We ran r²SCAN on Pt2TlSb (P-6m2) and found that its r2SCAN resistivity of a square wire of width 8 nm at room temperature is 18.0 micro-ohm cm.
We ran r²SCAN on YAuAl3 (I4mm) and found that its r2SCAN resistivity of a square wire of width 8 nm at room temperature is 44.2 micro-ohm cm.
We ran r²SCAN on BaAcPt2Sb2 (P-3m1) and found that its r2SCAN resistivity of a square wire of width 8 nm at room temperature is 35.4 micro-ohm cm.
We ran r²SCAN on La2Ni2I (Ama2) and found that its r2SCAN resistivity of a square wire of width 8 nm at room temperature is 114.5 micro-ohm cm.
We ran r²SCAN on SrIr2GeSi (I4mm) and found that its r2SCAN resistivity of a square wire of width 8 nm at room temperature is 26.7 micro-ohm cm.
We ran r²SCAN on CrB-type yttrium monosilicide and found that its r2SCAN resistivity of a square wire of width 8 nm at room temperature is 17.1 micro-ohm cm.
When NbCoP2 (P63/mmc) is calculated with r²SCAN, the r2SCAN resistivity of a square wire of width 8 nm at room temperature is 23.9 micro-ohm cm.
We ran r²SCAN on L12 ytterbium trialuminide and found that its r2SCAN resistivity of a square wire of width 8 nm at room temperature is 30.2 micro-ohm cm.
We ran r²SCAN on MgIn3 (Pm-3m) and found that its r2SCAN resistivity of a square wire of width 8 nm at room temperature is 20.4 micro-ohm cm.
When Pt2AgIn (I4/mmm) is calculated with r²SCAN, the r2SCAN resistivity of a square wire of width 8 nm at room temperature is 13.8 micro-ohm cm.
When ThZrB4 (P6/mmm) is calculated with r²SCAN, the r2SCAN resistivity of a square wire of width 8 nm at room temperature is 41.2 micro-ohm cm.
When rock-salt yttrium monoselenide is calculated with r²SCAN, the r2SCAN resistivity of a square wire of width 8 nm at room temperature is 47.5 micro-ohm cm.
We ran r²SCAN on ThBiSb (I4/mmm) and found that its r2SCAN resistivity of a square wire of width 8 nm at room temperature is 41.9 micro-ohm cm.
We ran r²SCAN on Ba2PtRhN2 (Pmmm) and found that its r2SCAN resistivity of a square wire of width 8 nm at room temperature is 5.8 micro-ohm cm.
When YAl2C2 (P-3m1) is calculated with r²SCAN, the r2SCAN resistivity of a square wire of width 8 nm at room temperature is 20.8 micro-ohm cm.
We ran r²SCAN on CsRuHgAs (P4/nmm) and found that its r2SCAN resistivity of a square wire of width 8 nm at room temperature is 47.2 micro-ohm cm.